Within r2SCAN meta-GGA, an O vacancy plus F close to the interface between monoclinic-phase HfO2(001) and amorphous SiO2 (depth in a-SiO2 = 2.0 Å, relative to interface 1) (remark: one site in one model; a nearby site is lower; a lower state of another sort isn't counted; not checked against measurements) is found to have a binding energy (positive if bound) relative to interstitial F 4.7 Å into the amorphous SiO2 (Fermi level at the CBM of monoclinic HfO2) of 1.95 eV.
Within HSE06 ΔSCF on r2SCAN geometries, As_N–Li_Ga in GaN (charge 0, atom: As with 3 Ga at 2.34 to 2.35 Å, 1 Li at 2.39 Å and 3 N at 2.82 to 2.89 Å, part of the defect) (remark: such values missed their lab check; HSE06 may give another structure; less sure, as charge may have moved towards the hole) is found to have an As 3d XPS chemical shift vs. As on the Ga site (q = +2) of -4.05 eV.
N_O–Si_Ga in InGaZnO4 (space group P2/m) (ordered cation arrangement, O site bonded to 2 Ga and 2 Zn at 2.03 Å on average, net magnetization 1 μB (q = +1), 0 μB (q = 0)) was studied in DD-r2SCAN (remark: such values missed their lab check), where its E_rel (q = +1, from the q = 0 geometry) equals 1.26 eV, its Huang–Rhys S of the final charge state +1 after a vertical transition at the geometry of charge state 0 equals 44, its effective phonon frequency ħΩ for charge state +1 in the +1/0 configuration coordinate diagram equals 25 meV, its E_rel (q = 0, from the q = +1 geometry) equals 1.32 eV, its Huang–Rhys S of the final charge state 0 after a vertical transition at the geometry of charge state +1 equals 46 and its effective phonon frequency ħΩ for charge state 0 in the +1/0 configuration coordinate diagram equals 25 meV.
Within optB88-vdW//rev-vdW-DF2, the reaction Co(iPr-dad)2* → Co(CH3CH(CH3)NCHCNCH(CH3)CH3)(iPr-dad)* + H* on Co/Si-terminated CoSi(100) precovered with 0.6 iPr-dad per nm² (1.56 nm² cell, iPr-dad: 1,4-diisopropyl-1,4-diazabutadiene) (remark: the same calculation in rev-vdW-DF2 missed its lab check on clean surfaces' barriers; any barrier to entering the layer is left out) is found to have an apparent activation energy relative to the gas-phase reactant of -1.63 eV.
Within LAK on r2SCAN geometries, an O atom (bonded to 2 In and 1 Ga; 3.57 Å from the defect) at an O vacancy (charge +2; the missing O was bonded to 3 In and 1 Ga; nearest metals In at 2.0 Å, In at 2.1 Å, Ga at 2.3 Å, In at 2.5 Å and Ga at 3.3 Å) in amorphous oxide of In and Ga in the atomic ratio 1:1 (remark: such values missed their lab check; a learned potential made the glass; the sign means little, as η is near 1) is found to have a C_Q (e²qQ/h) of ¹⁷O of -3.75 MHz.
Within harmonic transition-state theory on RPBE//rev-vdW-DF2, the dissociation of adsorbed HCOOH to adsorbed HCOO and H on Rh(211) with 1.7 preadsorbed acetylacetonate ligands per nm² (1.78 nm² cell, acac: acetylacetonate) (remark: any barrier to entering the layer is left out) is found to have a common logarithm of the reaction probability per surface collision from the gas phase at 300 °C, layer blocking not included of -3.3.
Within PBEsol on HSE06 geometries, C_Al–La_Al in corundum (Al2O3) (charge +2, spin 1/2, about C1 symmetry, nucleus: O with 4 Al at 1.85 to 1.98 Å, 4.83 Å from the atom with the most spin) is found to have a ¹⁷O Fermi contact term of -2.45 MHz, a ¹⁷O dipolar hyperfine coupling T (A∥ = a_iso + 2T) of -4.05 MHz, an electric quadrupole interaction constant eQV_zz/h of O-17 of 1.95 MHz and a site spin magnetisation (Voronoi-cell integration) of 0.024 electrons.
Within optB88-vdW//rev-vdW-DF2, atomic Cl adsorbed on Si-terminated tetragonal WSi2(112) precovered with 14.5 O per nm² (1.24 nm² cell) (remark: the same calculation in rev-vdW-DF2 missed its lab check on clean surfaces; the surface itself rearranges; the layer rearranges into a higher form than its reference, and a lower one may exist; the layer has a lower arrangement that the search missed; may include a further rebuilding of the surface) is found to have an adsorption energy E_ads (negative = bound) of -4.01 eV and a change in adsorption energy relative to the clean surface (positive = weaker binding) of -0.21 eV.